DFT results

AgZn (space group P4/mmm) (input structure: Cmmm, No. 65) was studied in rSCAN (remark: doubtful: it includes the strain energy of another functional's geometry), where its energy per atom referenced to the P4/mmm structure equals 0.53 meV/atom.

Within PW91, Mg$_{3}$ZnO$_{4}$ (space group Pm$\bar{3}$m) (remark: doubtful: it includes the strain energy of another functional's geometry) is found to have an energy per atom referenced to the P4/mmm structure of -2.81 meV/atom.

NiAg (space group Pm-3m) was studied in TPSS (remark: doubtful: it includes the strain energy of another functional's geometry), where its energy per atom referenced to the P4/mmm structure equals 20.99 meV/atom.

Within SevenNet-l3i5 (machine-learned potential), CaBaZr$_{2}$O$_{6}$ (space group Amm2) is found to have an energy per atom referenced to the P4/mmm structure of -36.99 meV/atom.

PZT 50/50 (Pb$_{2}$ZrTiO$_{6}$) (space group P4mm) was studied in GGA-PBEsol, where its energy per atom referenced to the P4/mmm structure equals -41.98 meV/atom.

CaPbHf$_{2}$O$_{6}$ (space group P4mm) was studied in GGA-PBE (remark: doubtful: it includes the strain energy of another functional's geometry), where its energy per atom referenced to the P4/mmm structure equals -32.36 meV/atom.

Within GGA-PBE, Ba$_{2}$ZrTiO$_{6}$ (space group P4mm) is found to have an energy per atom referenced to the P4/mmm structure of 3.97 meV/atom.

Within SevenNet-0 (machine-learned potential), Sr$_{2}$SnTiO$_{6}$ (space group I4/m) is found to have an energy per atom referenced to the P4/mmm structure of -17.98 meV/atom.

Pb2ZrHfO6 (space group R3m) was studied in GGA-PBE, where its energy per atom referenced to the P4/mmm structure equals -41.77 meV/atom.

Within PET-OMat-S (machine-learned potential), AuIn (space group Pm$\bar{3}$m) is found to have an energy per atom referenced to the P4/mmm structure of 14.49 meV/atom.

Within SCAN, NaCl-type indium(III) arsenide (remark: doubtful: it includes the strain energy of another functional's geometry) is found to have an energy per atom referenced to the P4/mmm structure of -210.1 meV/atom.

Within LDA, CaSrSn$_{2}$O$_{6}$ (space group Fm$\bar{3}$m) (remark: doubtful: it includes the strain energy of another functional's geometry) is found to have an energy per atom referenced to the P4/mmm structure of 1.35 meV/atom.

Within SevenNet-0 (machine-learned potential), Sr$_{2}$ZrTiO$_{6}$ (space group I4/m) is found to have an energy per atom referenced to the P4/mmm structure of -35.03 meV/atom.

Ba$_{2}$SnTiO$_{6}$ (space group P4mm) was studied in rigid-ion Morse (force field) (remark: doubtful), where its energy per atom referenced to the P4/mmm structure equals -3.96 meV/atom.

Within r²SCAN, NiCu (space group P$\bar{6}$m2) (remark: doubtful: it includes the strain energy of another functional's geometry) is found to have an energy per atom referenced to the P4/mmm structure of -25.91 meV/atom.

Within LAK, Sr$_{2}$PbTiO$_{6}$ (space group P4mm) (remark: doubtful: it includes the strain energy of another functional's geometry) is found to have an energy per atom referenced to the P4/mmm structure of -2.99 meV/atom.

Within WC, NiPd (space group Pm-3m) (remark: doubtful: it includes the strain energy of another functional's geometry) is found to have an energy per atom referenced to the P4/mmm structure of 47.00 meV/atom.

LiCuH$_{2}$ (space group I$\bar{4}$2d) was studied in optB88-vdW (remark: doubtful: it includes the strain energy of another functional's geometry), where its energy per atom referenced to the P4/mmm structure equals -94.05 meV/atom.

NiPt (space group R$\bar{3}$m) was studied in MACE-MPA-0 (machine-learned potential), where its energy per atom referenced to the P4/mmm structure equals 43.27 meV/atom.

AlIn (space group Pm$\bar{3}$m) was studied in GGA-PBEsol (remark: doubtful: it includes the strain energy of another functional's geometry), where its energy per atom referenced to the P4/mmm structure equals 37.08 meV/atom.

Within GGA-PBE, NaBiTe$_{2}$ (space group R$\bar{3}$m) (remark: doubtful: it includes the strain energy of another functional's geometry) is found to have an energy per atom referenced to the P4/mmm structure of -121.1 meV/atom.